Calculated properties

formula; space group; system; functional; remark; result
LaRhP (11-20) surface; P6₃/mmc; 8.2 Å thick film; HSE06; -; DOS near EF (about ±0.2 eV) 0.394 states/eV per atom
Sc₂RhGeSi; C2/m; neutral Ge monovacancy (V_Ge), relative to the pure elements, supercell of 30 atoms; vdW-DF3-opt2; doubtful: it includes the strain energy of another functional's geometry; E_f 3.21 eV
GeSi₅; P6₃mc; neutral Si monovacancy (V_Si) (site 4 of 5), 48-atom supercell, Ge-rich conditions; AM05; doubtful: it includes the strain energy of another functional's geometry; E_f 2.57 eV
Y₅Rh₂Pt; Fmmm; neutral Y monovacancy (V_Y) (4-fold site), 32-atom host supercell; HSE06; -; DOS near EF (about ±0.4 eV) 0.647 states/eV per atom
AgAlSSe; I2₁2₁2₁; Al-site Zn (Zn_Al), on 1 of 8 sublattice sites; DD-RSH-CAM; -; calculated E_gap (HOMO-LUMO) 0.000 eV
RbIF (101) surface; I4/mmm; 8.1 Å thick film; r2SCAN+SOC; -; surface energy 0.16 J/m2
MgScZrIr (110) surface; F-43m; 18.8 Å thick film; SCAN+rVV10; doubtful: it includes the strain energy of another functional's geometry; surface energy 1.12 J/m2
TiAg₄ (100) surface; I4/m; 16.1 Å thick film; PBEsol; -; surface energy 1.80 J/m2
Ti₃TaAl₄; C2/m; neutral Ti-on-Al antisite (Ti_Al) (site 2 of 2), 32-atom host supercell; PBEsol; -; DOS near EF (about ±0.4 eV) 0.800 states/eV per atom
Zr₃Pt₂PdZn₃ (10-10) surface; P-62m; 18.6 Å thick film; SOGGA; doubtful: it includes the strain energy of another functional's geometry; surface energy 2.25 J/m2
ZrSnSe₄; Pmn2₁; nanosheet, 2 monolayers; r2SCAN+D3(BJ); -; cleavage energy Ecl 0.32 J/m2
CaRuB (101) surface; P4/nmm; 10.6 Å thick film; mBEEF; -; workfunction 3.95 eV
NbPt₂ (110) surface; I4/mmm; 7.2 Å thick film; HSE06; -; calculated Eg 0.00 eV
gamma-CuMoO₄; -; -; r2SCAN; -; max. atomic spin moment ms 0.690 Bohr magnetons
ordered PtSe₁.₇₅Te₀.₂₅; P3m1; -; rev-vdW-DF2; -; DOS near EF (about ±0.4 eV) 0.329 states/eV per atom
Sc₄ZnC₂Bi (11-20) surface; P-6m2; 8.4 Å thick film; PBEsol; -; workfunction 2.92 eV
Nb4N5; I4/m; -; MS-PBEl; -; calculated Eg 0.00 eV
BaInSnH; P3m1; -; PET-OMat-S (machine-learned potential); -; bulk modulus B 32 GPa
CuZnOS; P3m1; (11-20) surface, 6.6 Å film; vdW-DF2; -; DOS near EF (about ±0.2 eV) 0.470 states/eV per atom
Mg₃Pd; P6₃cm; neutral Mg monovacancy (V_Mg) (site 2 of 4), 24-atom host supercell; PBEsol; -; DOS near EF (about ±0.4 eV) 0.439 states/eV per atom
SnTiO3; P-1; V substituting for Ti, 1 in 6; r2SCAN+rVV10; -; substitution energy E_sub 2.24 eV
Ruddlesden-Popper Sr₂TiO₄ (100) surface; I4/mmm; 3.9 Å thick film; SevenNet-0 (machine-learned potential); -; surface energy 0.73 J/m2
Ga₂GeTe (110) surface; I-42d; 4.2 Å thick film; PBEsol; -; EA 3.92 eV
HfZr₂NbN₄ (11-20) surface; R-3m; 8.0 Å thick film; r2SCAN+SOC; -; workfunction 3.25 eV